## hexagonal MoWN2 (P-6m2, hexagonal)
r2SCAN+rVV10 results
DOS near EF (about ±0.4 eV): 0.546 states/eV per atom

## trigonal Ge2Sb2S5 (P-3m1, trigonal), isolated sheet, 2 layers
rev-vdW-DF2 results
energy of cleavage: 0.31 J/m^2

## C15 ZrNi2, Fe(Ni), 25% Fe
LAK results
DOS near EF (about ±0.4 eV): 0.878 states/eV per atom
spin polarization around the Fermi energy: -6.13 %
total spin moment per cell: 2.7 μB
maximum spin magnetic moment on a single atom: 2.817 μB

## monoclinic Zr2SnPtS8 (C2/m, monoclinic), isolated sheet, 1 layer
PBE+D3(BJ) results
computed bandgap: 0.93 eV

## HfGeSi4N8 (Pm)
DFT-PBE results
electron effective mass: 0.89 m_0

## orthorhombic ZrTiSi4 (Amm2, orthorhombic)
DFT (LDA) results
remark: doubtful: it includes the strain energy of another functional's geometry
formation energy per atom: -0.72 eV per atom

## Ta2WC3 (P21/m), neutral W-on-Ta antisite (site 2 of 2), 24-atom cell, from the pure elements
MACE-MPA-0 (machine-learned potential) results
defect formation energy: 1.68 eV

## LiPt, (11-20)-cut slab, about 8 Å thick
DFT (LDA) results
workfunction: 3.73 eV